Calculated properties

Formula & Symmetry & Functional & Result \\
\hline
BaAg4Sb2 & P42/mnm, tetragonal & PET-OMAD-S (machine-learned potential) & elastic stiffness coefficient c44 21.51 GPa; Poisson's ratio (Voigt–Reuss–Hill average) 0.381 \\
Cd3Hg2S2Se3 & R3m & MACE-MPA-0+D3(BJ) (machine-learned potential) & elastic stiffness coefficient c44 9.40 GPa; Poisson's ratio (Voigt–Reuss–Hill average) 0.396 \\
InGaSb2 & P3m1 & MACE-MPA-0 (machine-learned potential) & elastic stiffness coefficient c44 19.80 GPa; Poisson's ratio (Voigt–Reuss–Hill average) 0.289; longitudinal sound velocity v_l (polycrystalline) 3.689 km s⁻¹; aggregate shear-wave velocity V_S 2.009 km s⁻¹; Debye temperature derived from elastic moduli 208.2 K \\
MnAuZn2 & I-4m2, tetragonal & PET-OMat-S (machine-learned potential) & elastic stiffness coefficient c44 51.54 GPa; Poisson's ratio (Voigt–Reuss–Hill average) 0.371; longitudinal sound velocity v_l (polycrystalline) 3.705 km s⁻¹; aggregate shear-wave velocity V_S 1.679 km s⁻¹; Debye temperature derived from elastic moduli 227.2 K \\
Sc5Ir4In & P4/mmm, tetragonal & PBEsol & elastic stiffness coefficient c44 68.90 GPa; Poisson's ratio (Voigt–Reuss–Hill average) 0.266; longitudinal sound velocity v_l (polycrystalline) 4.600 km s⁻¹; aggregate shear-wave velocity V_S 2.596 km s⁻¹; Debye temperature derived from elastic moduli 330.9 K \\
AuCu8 & I4/mmm, tetragonal & PET-OMAD-S (machine-learned potential) & elastic stiffness coefficient c44 74.22 GPa; Poisson's ratio (Voigt–Reuss–Hill average) 0.356; longitudinal sound velocity v_l (polycrystalline) 4.477 km s⁻¹; aggregate shear-wave velocity V_S 2.119 km s⁻¹; Debye temperature derived from elastic moduli 310.1 K \\
Zr4VIrGa2 & I4/mmm, tetragonal & SevenNet-0 (machine-learned potential) & elastic stiffness coefficient c44 38.83 GPa; highest phonon frequency at q = 0 for the cell used in the calculation 192.4 cm⁻¹; Poisson's ratio (Voigt–Reuss–Hill average) 0.398; longitudinal sound velocity v_l (polycrystalline) 4.437 km s⁻¹; aggregate shear-wave velocity V_S 1.825 km s⁻¹; Debye temperature derived from elastic moduli 232.1 K \\
Y3ScIr4 & P4/mmm, tetragonal & PET-OMat-S (machine-learned potential) & elastic stiffness coefficient c44 58.11 GPa; Poisson's ratio (Voigt–Reuss–Hill average) 0.338; longitudinal sound velocity v_l (polycrystalline) 4.168 km s⁻¹; aggregate shear-wave velocity V_S 2.060 km s⁻¹; Debye temperature derived from elastic moduli 256.6 K \\